Calculated properties

Calculations on a substitutional In impurity at the Sn site (site 1 of 6) in AuCuSn<sub>2</sub> (P3m1, No. 156) (16.7% In) with r2SCAN yield a cell parameter a of 4.236 Å, a c-axis length of 15.91 Å, an average nearest-neighbor distance at the 6-coordinate dopant site of 2.736 Å and a relative change in volume per atom of -0.716 %.